TPSSh gives gallium sesquioxide (Ga2O3) (Pnma, #62) (+2.25% uniaxial strain along [100], other dimensions held) a calculated energy band gap of 2.5 eV. In experiments on unstrained Ga2O3 (β, C2/m), the band gap is 4.8 eV (298 K).
DFT-PBEsol gives Al2AuAg7Sb (Cm, #8) a calculated energy band gap of 0.0 eV.
DFT-r2SCAN predicts that Mn6Zr2B (Fm-3m, #225) (spins parallel) has a calculated energy band gap of 0.0 eV.
rev-vdW-DF2 gives NiPS3 (C2/m) (+3% uniaxial strain along [100], other dimensions held) a calculated energy band gap of 0.3 eV. Experimentally, unstrained NiPS3 (monoclinic, C2/m) has a band gap of 1.6 eV (approximate).
HSE06+D3 predicts that C3H9ISn (P21/m) has a calculated energy band gap of 5.1 eV.
DFT (LDA) gives Al2NiCo (I4/mmm, #139) a calculated energy band gap of 0.0 eV.
DFT-HSE06 gives Cd3SnSTe3 (P3m1, #156) (-0.8% biaxial strain in the (11-20) plane) a calculated energy band gap of 0.5 eV.
r2SCAN0 predicts that SbGaS3 (R3m, #160) has a calculated energy band gap of 1.8 eV.
TPSS gives Nb4LiAlC2 (P-6m2) (on the lattice of Nb4ZnAlC2) a calculated energy band gap of 0.0 eV.
DFT-HSE06 predicts that PbMnTeO6 (P312, #149) (remark: not the ground state) has a calculated energy band gap of 2.1 eV.
DFT-r2SCAN predicts that Co9WTa2 (R3m, #160) (+1% biaxial strain in the (10-10) plane) has a calculated energy band gap of 0.0 eV.
DD-RSH-CAM gives Bi2S2ICl (P3m1) (on the lattice of Bi2Se2ICl) a calculated energy band gap of 1.7 eV.